Calculations on an O atom (neighbours Ga at 1.84 Å (which has 4 O), Ga at 1.86 Å (4 O), Zn at 2.06 Å (4 O); 3.56 Å from the defect) at an O vacancy holding one H (charge -1; as H on metal; the missing O was bonded to 2 In, 1 Ga and 1 Zn; nearest metals Ga at 1.8 Å, Zn at 1.9 Å, In at 2.3 Å, In at 3.5 Å and In at 3.6 Å) in InGaZnO4 (amorphous, quench rate = 270 K/ps) with HSE06 ΔSCF on r2SCAN geometries (remark: not checked against measurements; a learned potential made the glass; metals trap two of the electrons, and in HSE06 such forms are almost never as stable as charge +1; includes a lasting rearrangement of the glass; without the cell's charged background, about 0.2 eV higher per unit of positive charge) yield an O 1s XPS binding energy shift vs. the mean over O atoms in the defect-free film of -0.09 eV.